formula; space group; functional; result
calcium gold silicide CaAuSi; P-6m2; r²SCAN; "Vzz(Ca) -0.87 ×10²¹ V/m²; electric field gradient asymmetry η at the calcium nucleus 0.00; Ca NQCC (absolute value) 0.857 MHz; highest zero-field quadrupole resonance frequency of the Ca nuclei 0.184 MHz; Vzz(Si) 1.72 ×10²¹ V/m²; electric field gradient asymmetry η at the silicon nucleus 0.00"
rutile CuF2; P4_2/mnm; r²SCAN+U; Cu–F nearest-neighbor distance 1.88 Å